DFT results

[harmonic transition-state theory on RPBE//rev-vdW-DF2] reaction Ru(EtCp)(dmpd)* → Ru(dmpd)* + (EtCp)* on Ru(0001) precovered with 10.1 H per nm², 1.59 nm² cell, dmpd: 2,4-dimethylpentadienyl (remark: the layer rearranges into a higher form than its reference, and a lower one may exist; the search may have missed a lower arrangement of the layer; any barrier to entering the layer is left out; DFT didn't follow the whole path; the saddle is mainly another motion than the bond's breaking; may be too fast, as any rise to the separated fragments isn't counted): log10 of the reaction probability per collision from the gas (300 °C, if the layer doesn't block it) = -26.9
[harmonic transition-state theory on RPBE//rev-vdW-DF2] reaction MoH2Cp2* → MoH2(cyclo[CCHCHCHCH])(Cp)* + H* on Mo(110) precovered with 1.1 (Cp) per nm², surface cell area 1.75 nm² (remark: may be too fast, as any rise to the separated fragments isn't counted): log10 of the reaction probability per collision from the gas (300 °C, if the layer doesn't block it) = 0.0
[harmonic transition-state theory on optB88-vdW//rev-vdW-DF2] dissociation of Rh(acac)3* into Rh(acac)2* and acac* on Rh(111) with 7.6 preadsorbed H atoms per nm², 1.57 nm² cell, acac: acetylacetonate (remark: the same calculation in rev-vdW-DF2 missed its lab check on clean surfaces' barriers; any barrier to entering the layer is left out; no saddle, and the path may rise further; may be too fast, as any rise to the separated fragments isn't counted): log10 of the reaction probability per collision from the gas (300 °C, if the layer doesn't block it) = -0.1
[harmonic transition-state theory on r2SCAN+rVV10//rev-vdW-DF2] dissociation of adsorbed O2 into 2 O adatoms on Ir(111) with CH2CHCH2 preadsorbed at 2.9 nm⁻², surface cell area 1.03 nm² (remark: the same calculation in rev-vdW-DF2 missed its lab check on clean surfaces' barriers; any barrier to entering the layer is left out): log10 of the reaction probability per collision from the gas (300 °C, if the layer doesn't block it) = 0.0